Calculated properties

Crystal  Space group  System  Method  Remark  Result
elementary step CH₃C(O)O* + * → CH₂C(O)O* + H* on Ir(100)  -  -  RPBE//rev-vdW-DF2  -  reaction barrier measured from the adsorbed reactant 1.38 eV
slab model of the orthorhombic Pca21 Hf₀.₅Zr₀.₅O₂ (100) surface (free-standing, 6 cation layers)  -  polarization along c, layer-ordered Hf/Zr, 1×2 surface cell, clean faces, 2 Lu on Hf sites and 1 O vacancy per 51 Å², dopants in the surface cation layer on the side whose vacuum level was lower in the undoped film  one-shot HSE06 on r2SCAN+rVV10 orbitals and geometries  the same calculation in r2SCAN+rVV10 missed its lab check; the doped film is only metastable; includes a rearrangement of a face with the dopants in the middle  E_seg of Lu from mid-film, negative = favorable -0.274 eV per Lu
chlorinated monoclinic HfO2(-111), with 9.2 Cl per nm²  -  reaction Hf(tfac)4* → Hf vacancy + Hf(tfac)4(g) (tfac = trifluoroacetylacetonate) at a top Hf atom (originally bonded to 4 O and 3 Cl), 1.31 nm² cell  rev-vdW-DF2//r2SCAN+rVV10  not checked against measurements; crowded by its periodic images; includes the strain of a crowded layer; may include a rearrangement of the surface  desorption energy of the volatile etch product 1.33 eV
initially unpassivated silver (111) surface with hydrogen adsorbed to an areal density of 6.9 atoms/nm²  -  removal of one surface atom as AgH(g), 0.86 nm² supercell  rev-vdW-DF2//r2SCAN+rVV10  not checked against measurements; an upper bound  energy required for removal at the least strongly held site found, any ligands being taken from the surface 2.83 eV
gas-phase reaction Ti(CH₃)Cl₃ + CH₃OH → Ti(CH₃O)Cl₃ + CH₄  -  -  ωB97M-V//ωB97X-D3(BJ)  this method missed its lab check on transition metals' reaction enthalpies  ΔH of reaction at 298 K -169.9 kJ mol⁻¹; Gibbs free energy of the products relative to the reactants at 100 °C and 1 bar -162.3 kJ mol⁻¹; Gibbs free energy of the products relative to the reactants at 200 °C and 1 bar -159.1 kJ mol⁻¹; Gibbs free energy of the products relative to the reactants at 300 °C and 1 bar -155.5 kJ mol⁻¹; Gibbs free energy of the products relative to the reactants at 400 °C and 1 bar -151.6 kJ mol⁻¹
amorphous In-Ga-Zn oxide (In:Ga:Zn = 1:4:1)  -  Zn atom (bonded to 5 O; 3.14 Å from the defect) at an O vacancy (charge 0; the missing O was bonded to 1 In, 2 Ga and 1 Zn; nearest metals Ga at 1.5 Å, Zn at 1.8 Å, In at 2.3 Å, Ga at 2.8 Å and Zn at 3.1 Å)  LAK on r2SCAN geometries  such values missed their lab check; a learned potential made the glass  zinc-67 quadrupolar coupling C_Q -19.9 MHz
wurtzite aluminum nitride  -  Ag dopant on an Al site (Ag_Al), spin magnetic moments of 3 and 2 μB in charge states +1 and 0, respectively  DD-r2SCAN  -  donor level (+1/0) above E_v 1.53 eV; donor level (+1/0) below E_c 5.12 eV
rock salt magnesium oxide  -  Mg vacancy adjacent to a N dopant on an O site (V_Mg–N_O), charge -1, spin 1, about C2v symmetry, nucleus: Mg with 5 O at 2.03 to 2.15 Å and 1 N at 2.19 Å, 2.19 Å from the atom with the most spin, mean of 4 alike  DD-PBE0 on HSE06 geometries  -  ²⁵Mg nuclear quadrupole coupling constant -3.19 MHz; integrated spin magnetization in the atom's Voronoi volume 0.010 electrons
HfSiO4  I41/amd  Sn on Hf's site, net spin 0 μB at charge 0 and 1 μB at charge -1  r2SCAN  one charge is never the lowest (negative U); such values missed their lab check  ΔE_rel at q = 0, initial geometry q = -1 1.32 eV; Huang-Rhys parameter for charge state 0, from the relaxed geometry of charge state -1 24; ħω_eff, charge state q = 0, along the 0/-1 configuration coordinate 49 meV; ΔE_rel at q = -1, initial geometry q = 0 1.32 eV; Huang-Rhys parameter for charge state -1, from the relaxed geometry of charge state 0 25; ħω_eff, charge state q = -1, along the 0/-1 configuration coordinate 46 meV
Er-doped polar orthorhombic ZrO₂ (Pca2₁) with Er on 6.25% of cation sites and charge-compensating vacancies on 1.56% of O sites  -  (001) film biaxially strained by 0%, one Zr₃₀Er₂O₆₃ SQS, P reversal in 32 f.u., lowest path found, path unconstrained  r2SCAN  not checked against measurements  ferroelectric switching barrier 28.0 meV per formula unit
OH-terminated α-cristobalite SiO₂(101) with 4.9 OH nm⁻² as single silanols  -  reaction O-H* + Si3H8 → O-SiH2(SiH3)* + SiH4 (first ligand exchange), cell area 1.63 nm²  transition-state theory on rev-vdW-DF2//r2SCAN+rVV10  r2SCAN+rVV10 missed its lab check on barriers  log10 of the reaction rate per free site (s⁻¹) from the gas phase at 1 Torr and 100 °C -16.8; log10 of the reaction rate per free site (s⁻¹) from the gas phase at 1 Torr and 200 °C -13.2; log10 of the reaction rate per free site (s⁻¹) from the gas phase at 1 Torr and 300 °C -10.8; log10 of the reaction rate per free site (s⁻¹) from the gas phase at 1 Torr and 400 °C -9.1; lg(k/s⁻¹) for passage over the barrier from the adsorbed state at 100 °C -11.0; lg(k/s⁻¹) for passage over the barrier from the adsorbed state at 200 °C -6.3
4H-SiC(0001), with one OH on each top Si atom  -  ordered monolayer of the aminosilane C16H21NSi (O-H* + R-SiMe2(NMe2) → O-SiMe2R* + HNMe2, R = biphenyl-4-yl), 2.44 molecules per nm², 1 per cell  rev-vdW-DF2  this kind of calculation missed its lab check; on the hexagonally stacked one of this polytype's two terraces; such changes were mostly too negative; the uncoated slab has two close forms, which differ in work function  surface-dipole contribution to the work function change on coating (vacuum-level step, no band bending) -0.07 eV
gaseous WCl4  -  name: tungsten tetrachloride  G0W0@ωB97X-D3(BJ)//ωB97X-D3(BJ)  not checked against measurements  binding energy of occupied level 7, counted from the highest, with levels of like energy grouped 14.6 eV; binding energy of occupied level 8, counted from the highest, with levels of like energy grouped 25.1 eV; binding energy of occupied level 9, counted from the highest, with levels of like energy grouped 25.5 eV
[Mn(H₂PO₄)(H₂O)₅]²⁺(aq)  -  octahedral, quintet, ligand bound by 1 phosphoryl O, protonated at phosphoryl O ×2; ligand, in any protonation state: phosphate  ωB97M-V/SMD//B3LYP-D4 with 12 explicit outer waters  -  net intrinsic atomic orbital charge of the outer-sphere water molecules 0.83 e
amorphous In-Ga oxide (In:Ga = 2:1)  -  In atom (neighbours O at 2.06, 2.10, 2.16 and 2.16 Å; nearest metal In at 3.18 Å; 2.01 Å from the defect) at an O vacancy (charge +1; the missing O was bonded to 2 In and 1 Ga; nearest metals In at 2.0 Å, Ga at 2.0 Å, In at 2.0 Å, In at 3.5 Å and In at 3.9 Å)  HSE06 on r2SCAN geometries  a learned potential made the glass; the structure isn't a minimum in HSE06; it may ionize in a larger cell; this form is never the stable one in HSE06  s contribution to the local spin moment in the PAW sphere 0.062 electrons; l = 1 projected spin population in the atom's PAW augmentation sphere 0.034 electrons; d spin density integrated over the atom's PAW sphere 0.008 electrons
pre-reactive complex for the protonolysis reaction Ti(NH₂)F₃ + NH₃ → Ti(NH₂)₂F₂ + HF in the gas phase  -  2S+1 = 1  PBE0-D3(BJ)//ωB97X-D3(BJ)  not checked against measurements  relative enthalpy ΔH at 298 K (isolated reactants taken as zero) -60.7 kJ mol⁻¹
otherwise H-passivated (110) surface of Si  -  gain peak (mostly the Si-H stretch of SiH bonded to three Si; the lower in wavenumber of 2 such) in the infrared difference spectrum (after less before, reacting groups only, field normal to the surface, 20 cm-1 line width) of the step SiCl4(g) → SiCl3* + Cl* (at two bonded surface atoms (bare Si and bare Si)), 1.3 nm² surface cell  r2SCAN+rVV10  the product may have lower forms  harmonic vibrational wavenumber ν̃ 2185 1/cm
germanium vacancy near the interface of SiO₂ with the (001) surface of relaxed Si₀.₂₅Ge₀.₇₅  -  4.7 angstroms inside the Si₀.₂₅Ge₀.₇₅ from interface 2, at a site with 3 Ge and 1 Si bonds  HISS  one site in one model; includes a wider rearrangement of the stack; not converged with the cell's size; a broken-symmetry spin state; the same calculation in HSE06 missed its lab check  disproportionation energy U_eff for 2 D^q → D^(q+1) + D^(q−1), q = -1 0.45 eV; disproportionation energy U_eff for 2 D^q → D^(q+1) + D^(q−1), q = -2 0.39 eV; disproportionation energy U_eff for 2 D^q → D^(q+1) + D^(q−1), q = -3 0.34 eV
gas-phase ion-pair formation e⁻ + BCl2(Me-amd) → BCl(Me-amd)⁺ + Cl⁻ + e⁻  -  Me-amd: N,N'-dimethylacetamidinato  CCSD(T)//ωB97X-D3(BJ)  not checked against measurements  thermodynamic threshold energy at 0 K 6.38 eV
IrAl₃  P6₃/mmc  Na₃As-type crystal, [1-100] shear loading on (11-20), cell otherwise free to relax  r2SCAN  -  interatomic distance of the most elongated Ir-Al neighbor pair at 17.5% applied shear strain 3.292 Å; interatomic distance of the most elongated Ir-Al neighbor pair at 18.7% applied shear strain 3.330 Å; interatomic distance of the most elongated Ir-Al neighbor pair at 19.2% applied shear strain 3.356 Å; interatomic distance of the most elongated Ir-Al neighbor pair at 19.7% applied shear strain 3.386 Å; interatomic distance of the most elongated Ir-Al neighbor pair at 20.1% applied shear strain 3.554 Å; interatomic distance of the most elongated Ir-Al neighbor pair at 21% applied shear strain 3.619 Å
the gas-phase ligand exchange IrCl(CO)3 + SiH2I2 → IrI(CO)3 + SiH2ClI  -  -  transition-state theory with Eckart tunneling on ωB97M-V//ωB97X-D3(BJ)  not checked against measurements  log10 k_HPL at 100 °C (k in cm³/molecule/s) -23.5; log10 k_HPL at 200 °C (k in cm³/molecule/s) -21.8; log10 k_HPL at 300 °C (k in cm³/molecule/s) -20.7; log10 k_HPL at 400 °C (k in cm³/molecule/s) -20.0
2H-MoS2  P63/mmc  N on S's site, net spin 1 μB at charge 0 and 0 μB at charge -1  r2SCAN  depends on the cell's size  mass-weighted lattice relaxation ΔQ between the 0 and -1 charge states 0.38 amu^½ Å; peak atomic displacement for the 0/-1 charge-state pair 0.03 Å
one Cd atom on suspended single-layer 1T-HfS₂ with a closest-spaced pair of V_S, one per face  -  -  rev-vdW-DF2 on r2SCAN+rVV10 geometries  not checked against measurements  permeation barrier across the sheet, referenced to the landing site 1.85 eV
non-crystalline In–Ga–Zn oxide with [In]:[Ga]:[Zn] = 1:1:4  -  O atom (neighbours Ga at 1.82 Å (which has 5 O), Zn at 1.91 Å (4 O), In at 2.10 Å (6 O)), sample 6, generated by quenching, no defect introduced, smeared by 1 eV, energy axis anchored to the peak position measured for ZnO  LAK with a full core hole on r2SCAN geometries  such values missed their lab check; a learned potential made the glass  leading-edge position of the O K-edge XAS at σ_abs = 0.25 Mb 532.08 eV; spectral centroid E_c of the oxygen K-edge absorption in the range 528 to 548 eV 538.69 eV; energy of the 1st of 3 peaks in the oxygen K-edge X-ray absorption spectrum 533.9 eV; energy of the 2nd of 3 maxima in the oxygen K-edge X-ray absorption spectrum 537.6 eV; O K-edge XANES peak position (peak 3 of 3) 545.1 eV
(001) superlattice composed of the perovskites BaTiO₃ and BaZrO₃  -  2 and 2 cation planes in turn, stress-free, space group Pnc2, pseudocubic axes a ≤ b  PBEsol  not checked against measurements  lattice parameter a 4.129 Å; b 4.129 Å; unit-cell dimension c 4.043 Å; V per formula unit 68.92 Å³; mean bridging-anion bond angle between neighbouring octahedra 170.5 °; largest departure of a unit-cell angle from 90° 0.3 °
rutile (titanium dioxide)  -  Ru dopant on a Ti site (Ru_Ti), charge +1, spin 3/2, about D2h symmetry, nucleus: Ti with 6 O at 1.93 to 2.02 Å, 3.59 Å from the atom with the most spin, mean of 4 alike  HSE06  not checked against measurements  e²qQ/h of ⁴⁷Ti -20.8 MHz; η_EFG 0.70
fluorine-terminated bixbyite-type Y₂O₃(111) with a F surface density of 3.1 nm⁻²  -  reaction Y(OCH3)* + 2 F* → Y vacancy + YF2(OCH3)(g) at a top Y atom (originally bonded to 3 O and 3 F), 1.94 nm² supercell  r2SCAN+rVV10  not checked against measurements  desorption energy of the volatile etch product 8.74 eV
amorphous In₂O₃  -  In atom (bonded to 4 O; 3.65 Å from the defect) at an O vacancy with one H 2.6 Å away (charge -1; as H on metal; the missing O was bonded to 4 In; the metals nearest to the vacant site are In at 1.8 Å, In at 2.1 Å, In at 2.3 Å, In at 3.0 Å and In at 3.9 Å)  r2SCAN  not checked against measurements; a learned potential made the glass; it may ionize in a larger cell; metals trap two of the electrons, and in HSE06 such forms are almost never as stable as charge +1; without the cell's charged background, about 0.2 eV higher per unit of positive charge; with the core hole its sign may differ  In 1s XPS binding energy shift (initial-state approximation) referenced to the mean of all In sites in the defect-free film 0.29 eV; In 1s binding energy shift without final-state effects, relative to the same atom in the absence of the defect -0.05 eV
beta-gallium oxide  -  Ir dopant on a Ga site (Ir_Ga), neutral defects on octahedrally coordinated Ga sites at 1×10²⁰ cm⁻³, orientation-averaged  r2SCAN + T-matrix and Boltzmann transport  this method missed its lab check  κ_L at 200 K 26.5 W/m-K; κ_L at 400 K 12.4 W/m-K; κ_L at 600 K 8.17 W/m-K
coherent Rh(111)/Ru(0001) interface doped with Ta  -  one solute atom per 0.75 nm², with Ru strained -0.6% and -0.6% to fit a 1:1 surface-cell match at 0° rotation  r2SCAN  not checked against measurements; an idealized interface, with no sites tried inside the Ru; the host has moments that may be an artifact; the conductor would break within itself first  free-surface segregation energy in rhodium, solute on the Rh fracture surface, referenced to a bulk substitutional site (negative if bound) -0.40 eV
zinc blende gallium arsenide  F-43m  Sn dopant on an As site (Sn_As), +1 charge state with 2 unpaired e⁻  r2SCAN  rough, as its electronic state depends on the k-points; sensitive to a small gap between the defect's levels  on-site force constant of Sn along the softest direction 7.7 eV/Å²; intermediate principal value of the onsite force-constant tensor Φ_ii of the tin atom 7.7 eV/Å²; on-site IFC of Sn (stiffest axis) 11.4 eV/Å²
α-Al2O3  R-3c  Ga on Al's site next to a vacancy of O, net spin 0 μB at charge +2 and 1 μB at charge +1, in a metastable form at charge +2  r2SCAN  one charge is never the lowest (negative U); such barriers missed their lab check, and real ones can be far lower  classical e⁻ capture barrier (CCD curve crossing, q_initial = +2) 2.21 eV; Marcus barrier for electron capture in charge state +2 1.78 eV; classical h⁺ capture barrier (CCD curve crossing, q_initial = +1) 0.12 eV; E_b (Marcus), hole capture, q = +1 0.10 eV